{"formula": "H-adatom-decorated Co_W in isolated 1L 2H-WS2", "xc": "rev-vdW-DF2", "remark": "a lower bound, as the guest's own compounds aren't counted; not checked against measurements", "formation energy when neutral (W-rich, with Co from hcp Co and H from H2 gas) [eV]": 3.48, "formation energy when neutral (S-rich, with Co from hcp Co and H from H2 gas) [eV]": 0.99}
{"formula": "Cd_Ga defect in a free-standing GaS monolayer", "xc": "rev-vdW-DF2", "remark": "not checked against measurements", "formation energy when neutral (from hcp Cd and solid Ga) [eV]": 1.39}
{"formula": "Cr substituting for S in free-standing monolayer 2H-MoS2", "xc": "r2SCAN+rVV10", "remark": "not checked against measurements", "formation energy when neutral (from bcc Cr and α-S) [eV]": 3.78}
{"formula": "vanadium on Mo's site in free-standing monolayer 2H-MoSe2", "xc": "DFT-HSE06", "remark": "a hybrid suits the metal reservoir poorly; not checked against measurements", "formation energy when neutral (from bcc V and bcc Mo) [eV]": 0.18}
{"formula": "adsorbed Li atom (Li_ad) on free-standing monolayer 1T-PtSe2", "xc": "rev-vdW-DF2", "remark": "not checked against measurements", "formation energy when neutral (from bcc Li) [eV]": -0.52}
{"formula": "Re on Hf's site beside a vacancy of S in free-standing monolayer 1T-HfS2", "xc": "r2SCAN+rVV10", "remark": "a lower bound, as the guest's own compounds aren't counted; not checked against measurements", "formation energy when neutral (Hf-rich, with Re from hcp Re) [eV]": 5.34, "formation energy when neutral (S-rich, with Re from hcp Re) [eV]": 2.74}
{"formula": "Zn-for-B substitution in a suspended h-BN monolayer", "xc": "DFT-HSE06", "remark": "depends on the cell's size; a lower bound, as the guest's own compounds aren't counted; not checked against measurements", "formation energy when neutral (B-rich, with Zn from hcp Zn) [eV]": 7.15, "formation energy when neutral (N-rich, with Zn from hcp Zn) [eV]": 4.48}
{"formula": "C_Se in free-standing monolayer 2H-WSe2 under 2% biaxial tensile strain", "xc": "r2SCAN+rVV10", "remark": "not checked against measurements", "formation energy when neutral (from graphite and solid Se) [eV]": 3.19}
{"formula": "Si_In defect in a free-standing InSe monolayer", "xc": "r2SCAN+rVV10", "remark": "depends on the cell's size; a lower bound, as the guest's own compounds aren't counted; not checked against measurements", "formation energy when neutral (In-rich, with Si from diamond-structure Si) [eV]": 1.89, "formation energy when neutral (Se-rich, with Si from diamond-structure Si) [eV]": 0.69}
{"formula": "a vacancy of Se beside a vacancy of Se across the layer in free-standing monolayer 1T-HfSe2", "xc": "DFT-HSE06", "remark": "depends on the cell's size; not checked against measurements", "formation energy when neutral (from solid Se) [eV]": 7.49, "formation energy when neutral (Hf-rich) [eV]": 2.84, "formation energy when neutral (Se-rich) [eV]": 7.49}
{"formula": "O_Se in free-standing puckered monolayer SnSe", "xc": "r2SCAN+rVV10", "remark": "not checked against measurements", "formation energy when neutral (from O2 gas and solid Se) [eV]": -1.38}
{"formula": "In on Mo's site in free-standing monolayer 2H-MoTe2", "xc": "r2SCAN+rVV10", "remark": "a lower bound, as the guest's own compounds aren't counted; not checked against measurements", "formation energy when neutral (Mo-rich, with In from solid In) [eV]": 2.88, "formation energy when neutral (Te-rich, with In from solid In) [eV]": 2.22}
{"formula": "O on Sb's site in free-standing monolayer antimonene (buckled honeycomb)", "xc": "rev-vdW-DF2", "remark": "depends on the cell's size; not checked against measurements", "formation energy when neutral (from O2 gas and solid Sb) [eV]": -0.71, "formation energy when neutral (with Sb from the monolayer itself and the rest from the elements) [eV]": -0.51}
{"formula": "V_O in free-standing monolayer BiOCl", "xc": "r2SCAN+rVV10", "remark": "not checked against measurements", "formation energy when neutral (from O2 gas) [eV]": 4.26}
{"formula": "single-atom Pd adsorbate on free-standing penta-PdS2 monolayer", "xc": "r2SCAN+rVV10", "remark": "not checked against measurements", "formation energy when neutral (from fcc Pd) [eV]": 1.71, "formation energy when neutral (S-rich) [eV]": 2.35, "formation energy when neutral (Pd-rich) [eV]": 1.71}
{"formula": "In_Ge in free-standing puckered monolayer GeSe", "xc": "rev-vdW-DF2", "remark": "not checked against measurements", "formation energy when neutral (from solid In and diamond-structure Ge) [eV]": 0.04}
{"formula": "Sb on Ge's site in free-standing monolayer GeS (puckered)", "xc": "DFT-HSE06", "remark": "not checked against measurements", "formation energy when neutral (from solid Sb and diamond-structure Ge) [eV]": 1.15}
{"formula": "Se on S's site in free-standing monolayer 1T-ZrS2", "xc": "rev-vdW-DF2", "remark": "a lower bound, as the guest's own compounds aren't counted; not checked against measurements", "formation energy when neutral (Zr-rich, with Se from solid Se) [eV]": -1.94, "formation energy when neutral (S-rich, with Se from solid Se) [eV]": 0.41}
{"formula": "Mo on W's site in free-standing monolayer WSSe (Janus 2H)", "xc": "DFT-HSE06", "remark": "not checked against measurements", "formation energy when neutral (from bcc Mo and bcc W) [eV]": -0.30}
{"formula": "Cl on Se's site in free-standing monolayer MoSSe (Janus 2H)", "xc": "r2SCAN+rVV10", "remark": "not checked against measurements", "formation energy when neutral (from Cl2 gas and solid Se) [eV]": 0.66}
{"formula": "Ag on Pd's site beside a vacancy of Se in free-standing monolayer PdSe2 (pentagonal)", "xc": "r2SCAN+rVV10", "remark": "not checked against measurements", "formation energy when neutral (from fcc Ag, fcc Pd and solid Se) [eV]": 2.71}
{"formula": "In_Sn in free-standing monolayer 1T-SnSe2", "xc": "r2SCAN+rVV10", "remark": "a lower bound, as the guest's own compounds aren't counted; not checked against measurements", "formation energy when neutral (Sn-rich, with In from solid In) [eV]": 0.44, "formation energy when neutral (Se-rich, with In from solid In) [eV]": -0.68}
{"formula": "Nb_W defect in a free-standing WSi2N4 monolayer", "xc": "r2SCAN+rVV10", "remark": "a carrier spreads over the cell; not checked against measurements", "formation energy when neutral (from bcc Nb and bcc W) [eV]": -0.37}